Calculated properties

| formula | space group | functional | result |
|---|---|---|---|
| Sr2Fe3O3S2 | Pbam, orthorhombic | r²SCAN | rms displacement u_rms of Sr along [100] at T = 298 K 0.097 Å; root mean square displacement (RMSD) of Sr along the crystallographic b axis at 298 K 0.086 Å; rms displacement of Sr along c at 298 K 0.084 Å; rms displacement u_rms of Fe along [100] at T = 298 K 0.098 Å; root mean square displacement (RMSD) of Fe along the crystallographic b axis at 298 K 0.127 Å; rms displacement of Fe along c at 298 K 0.090 Å |
| ilmenite sodium antimonate | R-3, rhombohedral | r²SCAN | rms displacement of Na along c at 298 K 0.105 Å; rms thermal displacement of Na atoms normal to the c axis at 298 K 0.109 Å; rms displacement of Sb along c at 298 K 0.079 Å; rms thermal displacement of Sb atoms normal to the c axis at 298 K 0.063 Å; rms displacement of O along c at 298 K 0.091 Å; rms thermal displacement of O atoms normal to the c axis at 298 K 0.085 Å |
| Cu2MnGeTe4 | I-42m, tetragonal | r²SCAN+rVV10 | rms displacement of Cu along c at 298 K 0.141 Å; rms thermal displacement of Cu atoms normal to the c axis at 298 K 0.133 Å; rms displacement of Mn along c at 298 K 0.136 Å; rms thermal displacement of Mn atoms normal to the c axis at 298 K 0.125 Å; rms displacement of Ge along c at 298 K 0.104 Å; rms thermal displacement of Ge atoms normal to the c axis at 298 K 0.109 Å |
| sarcopside-type nickel(II) phosphate | - | r²SCAN+U | rms displacement u_rms of Ni along [100] at T = 298 K 0.073 Å; root mean square displacement (RMSD) of Ni along the crystallographic b axis at 298 K 0.068 Å; rms displacement of Ni along c at 298 K 0.069 Å; rms displacement u_rms of P along [100] at T = 298 K 0.065 Å; root mean square displacement (RMSD) of P along the crystallographic b axis at 298 K 0.058 Å; rms displacement of P along c at 298 K 0.062 Å |
| CuMn2InSe4 | I-42m, tetragonal | r²SCAN+rVV10 | rms displacement of Se along c at 298 K 0.117 Å; rms thermal displacement of Se atoms normal to the c axis at 298 K 0.116 Å |
| KLuO2 | R-3m | r²SCAN | rms displacement of K along c at 298 K 0.092 Å; rms thermal displacement of K atoms normal to the c axis at 298 K 0.106 Å; rms displacement of Lu along c at 298 K 0.073 Å; rms thermal displacement of Lu atoms normal to the c axis at 298 K 0.059 Å; rms displacement of O along c at 298 K 0.080 Å; rms thermal displacement of O atoms normal to the c axis at 298 K 0.075 Å |
| MnB | Cmcm | r²SCAN | rms displacement u_rms of Mn along [100] at T = 298 K 0.053 Å; root mean square displacement (RMSD) of Mn along the crystallographic b axis at 298 K 0.048 Å; rms displacement of Mn along c at 298 K 0.050 Å; rms displacement u_rms of B along [100] at T = 298 K 0.063 Å; root mean square displacement (RMSD) of B along the crystallographic b axis at 298 K 0.063 Å; rms displacement of B along c at 298 K 0.058 Å |
| Ba4Mn3ScO12 | R-3m, rhombohedral | r²SCAN+U | rms displacement of Ba along c at 298 K 0.091 Å; rms thermal displacement of Ba atoms normal to the c axis at 298 K 0.079 Å; rms displacement of Mn along c at 298 K 0.064 Å; rms thermal displacement of Mn atoms normal to the c axis at 298 K 0.063 Å; rms displacement of Sc along c at 298 K 0.066 Å; rms thermal displacement of Sc atoms normal to the c axis at 298 K 0.073 Å |
| HfSe2 | R-3m | r²SCAN+rVV10 | rms displacement of Hf along c at 298 K 0.132 Å; rms thermal displacement of Hf atoms normal to the c axis at 298 K 0.085 Å; rms displacement of Se along c at 298 K 0.108 Å; rms thermal displacement of Se atoms normal to the c axis at 298 K 0.092 Å |
| Fe3B7O13Cl | R3c | r²SCAN+U | rms displacement of Cl along c at 298 K 0.111 Å; rms thermal displacement of Cl atoms normal to the c axis at 298 K 0.096 Å |
| LiCdBO3 | P-1 | r²SCAN | rms displacement u_rms of Li along [100] at T = 298 K 0.101 Å; root mean square displacement (RMSD) of Li along the crystallographic b axis at 298 K 0.098 Å; rms displacement of Li along c at 298 K 0.122 Å; rms displacement u_rms of Cd along [100] at T = 298 K 0.095 Å; root mean square displacement (RMSD) of Cd along the crystallographic b axis at 298 K 0.092 Å; rms displacement of Cd along c at 298 K 0.099 Å |
| rubidium monofluorophosphate | Pnma, orthorhombic | r²SCAN | rms displacement u_rms of O along [100] at T = 298 K 0.203 Å; root mean square displacement (RMSD) of O along the crystallographic b axis at 298 K 0.161 Å; rms displacement of O along c at 298 K 0.158 Å; rms displacement u_rms of F along [100] at T = 298 K 0.115 Å; root mean square displacement (RMSD) of F along the crystallographic b axis at 298 K 0.282 Å; rms displacement of F along c at 298 K 0.189 Å |
| NaBa3TaO6 | R-3c, rhombohedral | r²SCAN | rms displacement of Na along c at 298 K 0.086 Å; rms thermal displacement of Na atoms normal to the c axis at 298 K 0.118 Å; rms displacement of Ba along c at 298 K 0.084 Å; rms thermal displacement of Ba atoms normal to the c axis at 298 K 0.085 Å; rms displacement of Ta along c at 298 K 0.065 Å; rms thermal displacement of Ta atoms normal to the c axis at 298 K 0.065 Å |
| Mg3Ta2O8 | C2/c, monoclinic | r²SCAN | rms displacement u_rms of Mg along [100] at T = 298 K 0.080 Å; root mean square displacement (RMSD) of Mg along the crystallographic b axis at 298 K 0.090 Å; rms displacement of Mg along c at 298 K 0.098 Å; rms displacement u_rms of Ta along [100] at T = 298 K 0.067 Å; root mean square displacement (RMSD) of Ta along the crystallographic b axis at 298 K 0.073 Å; rms displacement of Ta along c at 298 K 0.065 Å |
| ordered CdTe0.5S0.5 | P-4m2, tetragonal | r²SCAN+rVV10 | rms displacement of Cd along c at 298 K 0.149 Å; rms thermal displacement of Cd atoms normal to the c axis at 298 K 0.147 Å; rms displacement of Te along c at 298 K 0.126 Å; rms thermal displacement of Te atoms normal to the c axis at 298 K 0.132 Å; rms displacement of S along c at 298 K 0.133 Å; rms thermal displacement of S atoms normal to the c axis at 298 K 0.123 Å |
| Gd3MnAlS7 | P6_3, hexagonal | r²SCAN | rms displacement of Gd along c at 298 K 0.093 Å; rms thermal displacement of Gd atoms normal to the c axis at 298 K 0.091 Å; rms displacement of Mn along c at 298 K 0.094 Å; rms thermal displacement of Mn atoms normal to the c axis at 298 K 0.100 Å; rms displacement of Al along c at 298 K 0.077 Å; rms thermal displacement of Al atoms normal to the c axis at 298 K 0.093 Å |
| ferroelectric tin hypothiodiphosphate | - | r²SCAN+rVV10 | rms displacement u_rms of Sn along [100] at T = 298 K 0.151 Å; root mean square displacement (RMSD) of Sn along the crystallographic b axis at 298 K 0.155 Å; rms displacement of Sn along c at 298 K 0.151 Å; rms displacement u_rms of P along [100] at T = 298 K 0.107 Å; root mean square displacement (RMSD) of P along the crystallographic b axis at 298 K 0.108 Å; rms displacement of P along c at 298 K 0.115 Å |
| FeSn2 | I4/mcm | r²SCAN | rms displacement of Fe along c at 298 K 0.080 Å; rms thermal displacement of Fe atoms normal to the c axis at 298 K 0.077 Å; rms displacement of Sn along c at 298 K 0.086 Å; rms thermal displacement of Sn atoms normal to the c axis at 298 K 0.082 Å |
| CaZnSbF | P4/nmm, tetragonal | r²SCAN | rms displacement of F along c at 298 K 0.116 Å; rms thermal displacement of F atoms normal to the c axis at 298 K 0.116 Å |
| Mg2NiCr3S8 | R-3m, rhombohedral | r²SCAN | rms displacement of Mg along c at 298 K 0.093 Å; rms thermal displacement of Mg atoms normal to the c axis at 298 K 0.100 Å; rms displacement of Ni along c at 298 K 0.078 Å; rms thermal displacement of Ni atoms normal to the c axis at 298 K 0.081 Å; rms displacement of Cr along c at 298 K 0.081 Å; rms thermal displacement of Cr atoms normal to the c axis at 298 K 0.083 Å |
| K3Si(NO3)F6 | P6_3/mmc, hexagonal | r²SCAN | rms displacement of K along c at 298 K 0.163 Å; rms thermal displacement of K atoms normal to the c axis at 298 K 0.136 Å; rms displacement of Si along c at 298 K 0.114 Å; rms thermal displacement of Si atoms normal to the c axis at 298 K 0.116 Å; rms displacement of N along c at 298 K 0.128 Å; rms thermal displacement of N atoms normal to the c axis at 298 K 0.125 Å |
| K2FeF5 | C2/m | r²SCAN+U | rms displacement u_rms of F along [100] at T = 298 K 0.132 Å; root mean square displacement (RMSD) of F along the crystallographic b axis at 298 K 0.141 Å; rms displacement of F along c at 298 K 0.137 Å |
| CdBe2Se3 | Fdd2, orthorhombic | r²SCAN | rms displacement u_rms of Cd along [100] at T = 298 K 0.109 Å; root mean square displacement (RMSD) of Cd along the crystallographic b axis at 298 K 0.109 Å; rms displacement of Cd along c at 298 K 0.117 Å; rms displacement u_rms of Be along [100] at T = 298 K 0.105 Å; root mean square displacement (RMSD) of Be along the crystallographic b axis at 298 K 0.100 Å; rms displacement of Be along c at 298 K 0.102 Å |
| SmCoGe2 | Cmcm, orthorhombic | r²SCAN | rms displacement u_rms of Ge along [100] at T = 298 K 0.093 Å; root mean square displacement (RMSD) of Ge along the crystallographic b axis at 298 K 0.075 Å; rms displacement of Ge along c at 298 K 0.079 Å |
| CaTi2O5 | Pmmn, orthorhombic | r²SCAN | rms displacement u_rms of Ca along [100] at T = 298 K 0.077 Å; root mean square displacement (RMSD) of Ca along the crystallographic b axis at 298 K 0.098 Å; rms displacement of Ca along c at 298 K 0.088 Å; rms displacement u_rms of Ti along [100] at T = 298 K 0.062 Å; root mean square displacement (RMSD) of Ti along the crystallographic b axis at 298 K 0.063 Å; rms displacement of Ti along c at 298 K 0.082 Å |
| Ho3Mn3Ga2Si | P-62m, hexagonal | r²SCAN | rms displacement of Ho along c at 298 K 0.078 Å; rms thermal displacement of Ho atoms normal to the c axis at 298 K 0.083 Å; rms displacement of Mn along c at 298 K 0.087 Å; rms thermal displacement of Mn atoms normal to the c axis at 298 K 0.085 Å; rms displacement of Ga along c at 298 K 0.078 Å; rms thermal displacement of Ga atoms normal to the c axis at 298 K 0.084 Å |
| rhombohedral BiAlO3 | R3c | r²SCAN | rms displacement of Bi along c at 298 K 0.067 Å; rms thermal displacement of Bi atoms normal to the c axis at 298 K 0.085 Å; rms displacement of Al along c at 298 K 0.067 Å; rms thermal displacement of Al atoms normal to the c axis at 298 K 0.066 Å; rms displacement of O along c at 298 K 0.076 Å; rms thermal displacement of O atoms normal to the c axis at 298 K 0.080 Å |
| AgNiFeF6 | P-31c | r²SCAN+U | rms displacement of F along c at 298 K 0.149 Å; rms thermal displacement of F atoms normal to the c axis at 298 K 0.128 Å |
| TiW7 | P4/mmm, tetragonal | r²SCAN | rms displacement of Ti along c at 298 K 0.053 Å; rms thermal displacement of Ti atoms normal to the c axis at 298 K 0.053 Å; rms displacement of W along c at 298 K 0.047 Å; rms thermal displacement of W atoms normal to the c axis at 298 K 0.047 Å |
| Sr3InRhO6 | R-3c | r²SCAN | rms displacement of O along c at 298 K 0.078 Å; rms thermal displacement of O atoms normal to the c axis at 298 K 0.082 Å |
| Ca4Mn2O7 | Cmce | r²SCAN+U | rms displacement u_rms of Ca along [100] at T = 298 K 0.069 Å; root mean square displacement (RMSD) of Ca along the crystallographic b axis at 298 K 0.104 Å; rms displacement of Ca along c at 298 K 0.086 Å; rms displacement u_rms of Mn along [100] at T = 298 K 0.061 Å; root mean square displacement (RMSD) of Mn along the crystallographic b axis at 298 K 0.064 Å; rms displacement of Mn along c at 298 K 0.065 Å |
| LiAl(CN2)2 | Pbcn, orthorhombic | r²SCAN | rms displacement u_rms of C along [100] at T = 298 K 0.068 Å; root mean square displacement (RMSD) of C along the crystallographic b axis at 298 K 0.083 Å; rms displacement of C along c at 298 K 0.080 Å; rms displacement u_rms of N along [100] at T = 298 K 0.070 Å; root mean square displacement (RMSD) of N along the crystallographic b axis at 298 K 0.098 Å; rms displacement of N along c at 298 K 0.094 Å |